Computed values

Formula & Symmetry & System & Method & Remark & Result \\
\hline
LaZrNi$_2$Ge$_2$ & P$\bar{3}$m1 & (11$\bar{2}$0) surface, d$_{slab}$ = 6.3 Å & HSE06 hybrid DFT & - & average DOS within approximately ±0.2 eV of the Fermi level 0.567 states/eV per atom \\
Ni$_2$AuSn$_2$Sb$_2$ & R$\bar{3}$m & (10$\bar{1}$1) surface, d$_{slab}$ = 3.7 Å & SG4 & - & average DOS within approximately ±0.2 eV of the Fermi level 0.546 states/eV per atom \\
ScInAl & - & (11-20) film, about 14 Å thick, with Mg for the outermost Al & N12 & - & average DOS within approximately ±0.2 eV of the Fermi level 0.646 states/eV per atom \\
gallium antimonide (GaSb) & R$\bar{3}$m & (10$\bar{1}$1) surface, d$_{slab}$ = 11.1 Å & DFT-LDA & - & average DOS within approximately ±0.2 eV of the Fermi level 0.442 states/eV per atom \\
L12 Fe$_3$Ga & - & (311) surface, d$_{slab}$ = 6.5 Å & r2SCAN+rVV10 & - & average DOS within approximately ±0.2 eV of the Fermi level 0.657 states/eV per atom; spin polarization around the Fermi energy -43.76 %; largest atomic spin magnetic moment 3.011 μB \\
FeRh$_2$In & Fm$\bar{3}$m & - & HSE12s & - & average DOS within approximately ±0.2 eV of the Fermi level 0.187 states/eV per atom; spin polarization around the Fermi energy 90.45 %; largest atomic spin magnetic moment 3.872 μB \\
Ca$_8$PN$_4$ & F$\bar{4}$3m & (001) surface, d$_{slab}$ = 15.7 Å & optPBE-vdW & - & average DOS within approximately ±0.2 eV of the Fermi level 0.242 states/eV per atom \\
Hf$_5$TaC$_6$ & - & film, in (010) orientation,, around 15 Å thick, {110} surface in the parent cubic setting & HISS & - & average DOS within approximately ±0.2 eV of the Fermi level 0.157 states/eV per atom \\
Ta$_2$RuAl$_3$ & P6$_3$/mmc & (10$\bar{1}$0) surface, d$_{slab}$ = 4.4 Å & r2SCAN meta-GGA & - & average DOS within approximately ±0.2 eV of the Fermi level 0.555 states/eV per atom \\
V5Si3 & I4/mcm & (101) surface, 8.4 Å film & HSEsol & - & average DOS within approximately ±0.2 eV of the Fermi level 0.426 states/eV per atom \\
Zr$_5$MoRh$_4$ & P4/mmm & (110) surface, d$_{slab}$ = 9.3 Å & GGA-PBEsol & doubtful & average DOS within approximately ±0.2 eV of the Fermi level 0.823 states/eV per atom \\
MgLaPd & P$\bar{6}$2m & (10$\bar{1}$0) surface, d$_{slab}$ = 19.8 Å & HISS & - & average DOS within approximately ±0.2 eV of the Fermi level 0.677 states/eV per atom \\